{"formula": "Hg4Zn3Te7", "sg": "R3m", "case": "R3m order with 43% unlike pairs", "xc": "PET-OMAD-S (machine-learned potential)", "volume [Å³ per atom]": 32}
{"formula": "TaTi₅", "sg": "P6/mmm", "xc": "MACE-MPA-0 (machine-learned potential)", "volume [Å³ per atom]": 17}
{"formula": "Li₂MgCdAs₂", "sg": "P-4m2", "xc": "PBEsol", "volume [Å³ per atom]": 20}
{"formula": "RbRuS2", "sg": "C2/c", "case": "at 3 GPa", "xc": "PBEsol", "volume [Å³ per atom]": 23}
{"formula": "AgAu₂PSe₄", "sg": "I-42m", "xc": "vdW-DF3-opt1", "volume [Å³ per atom]": 25}
{"formula": "C₁₀H₆Tl₂F₄N₄", "sg": "C2/m", "xc": "HSE06+D3(BJ)", "volume [Å³ per atom]": 13}
{"formula": "Ca₃V₂O₇", "sg": "I4/mmm", "xc": "PBEsol", "volume [Å³ per atom]": 11}
{"formula": "InGaS₃", "sg": "P6₁", "case": "at 1.5 GPa", "xc": "HSE06", "volume [Å³ per atom]": 23}